Simulation summary

dimolybdenum nitride (Mo2N) in I41/amd, silicon atoms randomly occupying molybdenum lattice sites, 18% of Mo sites, equivalent to 12.0 per 100 total lattice sites by PBEsol (remark: the perfect host distorts too; even the perfect host changes shape in PBEsol, so it may not keep this structure; a cell changed shape, which a film might not allow) → root-mean-square displacement of atoms from their ideal lattice positions 0.22 Å, largest principal strain against the perfect crystal at equal volume (in any cell, uncertain by up to 2 points) 5.2 %
tantalum mononitride (TaN) in P-6m2, carbon atoms randomly occupying nitrogen lattice sites, 12% of N sites, equivalent to 5.9 per 100 total lattice sites by PBEsol → root-mean-square displacement of atoms from their ideal lattice positions 0.01 Å, largest principal strain against the perfect crystal at equal volume (in any cell, uncertain by up to 2 points) 0.4 %
AlZr in Cmcm, random vacancies on the Al sublattice, 12% of Al sites, equivalent to 6.2 per 100 total lattice sites by PBEsol → root-mean-square displacement of atoms from their ideal lattice positions 0.20 Å, largest principal strain against the perfect crystal at equal volume (in any cell, uncertain by up to 2 points) 1.6 %
tantalum monocarbide (TaC) in Fm-3m, ruthenium atoms randomly occupying tantalum lattice sites, 6% of Ta sites, equivalent to 2.9 per 100 total lattice sites by PBEsol → root-mean-square displacement of atoms from their ideal lattice positions 0.04 Å, largest principal strain against the perfect crystal at equal volume (in any cell, uncertain by up to 2 points) 0.2 %
Al3Ru2 in I4/mmm, random vacancies on the Al sublattice, 10% of Al sites, equivalent to 6.0 per 100 total lattice sites by PBEsol → root-mean-square displacement of atoms from their ideal lattice positions 0.13 Å, largest principal strain against the perfect crystal at equal volume (in any cell, uncertain by up to 2 points) 0.5 %
titanium disilicide (TiSi2) in Fddd, germanium atoms randomly occupying silicon lattice sites, 9% of Si sites, equivalent to 6.2 per 100 total lattice sites by PBEsol → root-mean-square displacement of atoms from their ideal lattice positions 0.03 Å, largest principal strain against the perfect crystal at equal volume (in any cell, uncertain by up to 2 points) 0.2 %
dinickel silicide (Ni2Si) in Pnma, random vacancies on the Ni sublattice, 5% of Ni sites, equivalent to 3.1 per 100 total lattice sites by PBEsol → root-mean-square displacement of atoms from their ideal lattice positions 0.06 Å, largest principal strain against the perfect crystal at equal volume (in any cell, uncertain by up to 2 points) 0.5 %
cobalt monosilicide (CoSi) in P213, cobalt atoms randomly occupying silicon lattice sites, 6.2 per 100 lattice sites, i.e. 12% of the Si sublattice, ferromagnetic initialization by PBEsol → root-mean-square displacement of atoms from their ideal lattice positions 0.08 Å, largest principal strain against the perfect crystal at equal volume (in any cell, uncertain by up to 2 points) 0.5 %
Pd2Si in P-62m, randomly placed Pd vacancies, 5.8 per 100 lattice sites, or 9% of the Pd sites by PBEsol (remark: part may come from the host's own distortion; a cell changed shape, which a film might not allow) → root-mean-square displacement of atoms from their ideal lattice positions 0.13 Å, largest principal strain against the perfect crystal at equal volume (in any cell, uncertain by up to 2 points) 4.1 %
titanium monosilicide (TiSi) in Pnma, random vacancies on the Si sublattice, 6% of Si sites, equivalent to 3.1 per 100 total lattice sites by PBEsol → root-mean-square displacement of atoms from their ideal lattice positions 0.05 Å, largest principal strain against the perfect crystal at equal volume (in any cell, uncertain by up to 2 points) 0.5 %
niobium trialuminide (Al3Nb) in I4/mmm, anti-site disordering, D0_22 phase, LRO parameter η = 0.50, 1 = fully ordered, 0 = fully disordered by PBEsol (remark: a cell changed shape, which a film might not allow) → root-mean-square displacement of atoms from their ideal lattice positions 0.11 Å, largest principal strain against the perfect crystal at equal volume (in any cell, uncertain by up to 2 points) 5.5 %
Al3Ni in Pnma, randomly placed Al atoms on Ni sites, 6.2 per 100 lattice sites, or 25% of the Ni sites by PBEsol (remark: many defects may have changed form on relaxing; a cell changed shape, which a film might not allow) → root-mean-square displacement of atoms from their ideal lattice positions 0.21 Å, largest principal strain against the perfect crystal at equal volume (in any cell, uncertain by up to 2 points) 3.4 %
OsAl in Pm-3m, antisite disorder, long-range order parameter 0.75, where 1 is ordered and 0 random by PBEsol → root-mean-square displacement of atoms from their ideal lattice positions 0.13 Å, largest principal strain against the perfect crystal at equal volume (in any cell, uncertain by up to 2 points) 0.7 %
niobium disilicide (NbSi2) in P6222, silicon atoms randomly occupying niobium lattice sites, 17% of Nb sites, equivalent to 5.8 per 100 total lattice sites by PBEsol (remark: many defects may have changed form on relaxing) → root-mean-square displacement of atoms from their ideal lattice positions 0.24 Å, largest principal strain against the perfect crystal at equal volume (in any cell, uncertain by up to 2 points) 1.0 %
nickel monosilicide (NiSi) in Pnma, random distribution of interstitial carbon, 6.2 defects per 100 lattice sites, starting position selected by DFT screening by PBEsol (remark: the interstitials may not be on their most stable site; a cell changed shape, which a film might not allow; not fully relaxed) → root-mean-square displacement of atoms from their ideal lattice positions 0.20 Å, largest principal strain against the perfect crystal at equal volume (in any cell, uncertain by up to 2 points) 4.1 %, average number of silicon atoms coordinating an interstitial 2.8, average number of nickel atoms coordinating an interstitial 3
Al4Ca in I4/mmm, anti-site disordering, chemical long-range order 0.75 on a scale from 0 for random to 1 for ordered by PBEsol (remark: the lattice partly rebuilt itself on relaxing; a cell changed shape, which a film might not allow) → root-mean-square displacement of atoms from their ideal lattice positions 0.70 Å, largest principal strain against the perfect crystal at equal volume (in any cell, uncertain by up to 2 points) 3.6 %